DFT results

Crystal	Space group	Case	Theory	Remark	Result
an intermediate of the gas-phase reaction Al(CH3CH(CH3)O)(CH3)2 + cyclo[OSiH2OSiH2OSiH2] → Al(OSiH2OSiH2OSiH2OCH(CH3)2)(CH3)2	-	singlet, with both the old and the new bonds; second reactant: a molecular model of a siloxane ring of three Si; surface modeled: silica	PW6B95-D3(BJ)//ωB97X-D3(BJ)	not checked against measurements	298 K enthalpy referenced to the isolated reactants -98.2 kJ/mol
h-BN	P63/mmc	Cu on B's site, with the pure elements as reservoirs	rev-vdW-DF2 with HSE06 band edges	not converged with the cell's size; not checked against measurements	defect formation energy E^f for a mid-gap Fermi level 7.61 eV; stable charge state q at midgap EF 0.00 e
Σ75 (3 -4 0)/(2 -11 10) asymmetric GB (52.2°) of CsCl-type NiAl with Ni occupying Al sites	-	most favorable arrangement found at an antisite density of 6.5 nm⁻²	LAK + Landauer transport	the same calculation in r2SCAN missed its lab check on pure metals' clean boundaries; a lower structure may exist; may depend on the cell's size; may not be converged	RA product 0.943 fΩ m²; mean electron reflection probability for incidence from the (3 -4 0) grain 49.0 %; mean electron reflection probability for incidence from the (2 -11 10) grain 49.5 %; Landauer conductance per unit cross-sectional area 0.5224 ×10¹⁵ S/m²
the gas-phase reaction CoCp(C2Me2)(CO) → CoCp(CO) + butyne	-	C2Me2: 2-butyne, butyne: 2-butyne	CCSD(T)//PBE0-D3(BJ)	a large T1 diagnostic	bond dissociation enthalpy (BDE) at 298 K 135.9 kJ/mol
CuAu-ordered GaAlAs2	-	arsenic-site oxygen (O(As)), ordered alloy	r²SCAN with HSE06 band edges	this method missed its lab check	maximum stable charge state, q_max 1 e; lower end of the stable charge-state range -1 e
CoCp(CO)2 adsorbed on bare α-quartz SiO2(0001), closed by siloxane bridges	-	intact molecule, surface coverage 0.70 nm^-2	r²SCAN+rVV10	-	Bader net charge on the adsorbed molecule or its fragments 0.02 e; vacuum-level change caused by the adsorbate -0.25 eV
gas-phase dissociative electron attachment e⁻ + Mg(thd)2 → Mg(thd)⁻ + thd	-	thd: 2,2,6,6-tetramethyl-3,5-heptanedionato	ωB97M-V//ωB97X-D3(BJ)	not checked against measurements	thermochemical threshold at 0 K 4.87 eV
CH3CCH2 surface species on a NiSi2(111) slab with silicon termination	-	-	rev-vdW-DF2	-	net adsorbate charge (Bader partitioning of the electron density) -0.65 e; work function shift on adsorption at 1 adsorbate per 1.15 nm² -0.26 eV; largest harmonic frequency of the adsorbed species 3098 cm^-1